Crystal & Symmetry & Theory & Remark & Result \\
\hline
V$_{3}$Ti$_{2}$KO$_{12}$ & R$\bar{3}$c & DFT-r2SCAN & - & E(VB) − E(VB−1) 0.11 eV \\
YAu$_{2}$Al$_{3}$ & P6/mmm, #191 & DFT-r2SCAN & - & formation energy -0.65 eV per atom \\
Mg4PdZn & I422 & DFT-r2SCAN & metallic, and in good metals electrons carry most of the heat & bulk modulus divided by modulus of rigidity 2.96; longitudinal sound velocity v$_{L}$ 4.79 km/s; shear-wave speed c$_{s}$ 2.31 km/s; Debye-averaged speed of sound 2.60 km/s; Debye temperature (Θ$_{D}$) 291 K; minimal lattice thermal conductivity (k$_{min}$) 0.74 W/mK \\
Ni$_{4}$CuN & C2/c, #15 & DFT-r2SCAN & - & reflectivity (450 nm) 50 %; reflectivity (550 nm) 55 %; reflectivity (633 nm) 58 %; reflectivity (650 nm) 59 % \\